{"compound": "freestanding (110)-oriented cubic fluorite CeO₂ (Fm-3m) film 5 cation layers thick", "system": "no adsorbates", "method": "r2SCAN+rVV10", "remark": "not checked against measurements", "surface energy σ (mean of both faces) [J/m^2]": 1.45, "energy relative to the bulk cubic (fluorite, Fm-3m) phase [meV per cation]": 752.9, "abs. face-to-face vacuum-level offset [eV]": 0.00}
{"compound": "gaseous AlMe(NH3)", "system": "name: ammine(methyl)aluminium", "method": "ωB97M-V//ωB97X-D3(BJ)", "GS spin multiplicity": 1}
{"compound": "Ta₂O₅ with an amorphous structure", "system": "reaction Ta-O + H2O → Ta-OH + H-O of one molecule with one Ta-O bond, for one representative 2.05 Å Ta–O bond, attacked Ta coordinated by 6 O, leaving O by 3 Ta, at 108° and 124° to the breaking bond", "method": "PBE0-D3(BJ) on r2SCAN+rVV10 geometries", "remark": "barely checked against measurements; a learned potential made the glass; other bonds change too; probably about 0.2 eV too low, to judge by coupled cluster on molecules; the search is unsure in glasses with a metal; the attacked bond doesn't fully break; a higher saddle may lie on the way", "ETS (vs. free gas + empty glass) [eV]": 1.20, "activation energy Ea from the lowest-energy pre-reaction state at the bond [eV]": 0.86}
{"compound": "Y–O bond cleavage in YCl₂(H₂O)-OY(OH)₂(H₂O) (a cluster model of Y₂O₃) by H₂O₂ in aqueous solution with the reagent's O–O bond left intact", "system": "3 extra explicit H2O, [etchant] = 1 M, incoming ligand coordinates to the metal first", "method": "PBE0-D3(BJ)/SMD//B3LYP-D4", "remark": "this method missed its lab check; the metal has fewer neighbors than in many solids, so may react far more easily than its film; the metal may hold too few waters; ωB97M-V's barriers on metals are below measured ones; forms with a further bridge, which can be much lower, were left out", "Gibbs free energy of activation ΔG‡ at 25 °C for the greatest climb from the reactants or any previously reached minimum [kJ mol⁻¹]": 33.4, "lg(k/s⁻¹) per bond from Eyring theory at 25 °C and c(etchant) = 1 mol/L": 6.9}
{"compound": "monoclinic hafnia", "space_group": "P2₁/c", "system": "Mg_Hf–N_O center, charge +2, spin 1/2, on the O site with 3 Hf at a mean 2.08 Å, about C1 symmetry, nucleus: Hf with 7 O at 2.07 to 2.26 Å, 3.31 Å from the atom with the most spin", "method": "PBEsol on HSE06 geometries", "N↑ − N↓ in the atom's Voronoi cell [electrons]": 0.011}
{"compound": "quartz (silica)", "space_group": "P3₂21", "system": "point defect Cu_Si, total magnetic moment 4 μB for q = +1 and 3 μB for q = 0", "method": "hybrid DFT (HSE06)", "remark": "the same atoms are lower as another defect", "(+/0) CTL above the VBM [eV]": 0.68, "(+/0) CTL below the CBM [eV]": 7.15}
{"compound": "CoAl/Al₀.₆₇Sc₀.₃₃N/CoAl stack in short circuit ((0001)-oriented wurtzite film, Co-terminated (001) electrodes)", "system": "8 cation planes thick, ordered alloy with zigzag chains of the rarer cation, CsCl-type CoAl strained to fit the film, abrupt single-domain model, at the interface that the polarization points toward", "method": "r2SCAN+rVV10", "remark": "not checked against measurements", "density of atomic contacts across the interface between film-side N and electrode-side Co [per nm²]": 10.9, "length of the shortest contact between nitrogen in the film and cobalt in the electrode [Å]": 2.07, "average N(film)–Co(electrode) contact distance [Å]": 2.18, "density of atomic contacts across the interface between film-side Al and electrode-side Co [per nm²]": 22.9, "length of the shortest contact between aluminum in the film and cobalt in the electrode [Å]": 2.26, "average Al(film)–Co(electrode) contact distance [Å]": 2.51}
{"compound": "organosilicate glass (SiCOH) with CH3/Si = 2/3 (Si₂₇C₁₈O₄₅H₅₄ model)", "system": "reaction Si-O + H2O → Si-OH + H-O of one molecule with one Si-O bond, one site chosen for a low-lying TS, d(Si–O) = 1.63 Å, ∠Si–O–Si = 126°, 4 O on the attacked Si, 2 Si on the leaving O", "method": "rev-vdW-DF2 on r2SCAN+rVV10 geometries", "remark": "not checked against measurements; the glass is a bond-switching model", "energy of the molecular precursor state relative to the gas-phase molecule plus the empty glass [eV]": -0.41}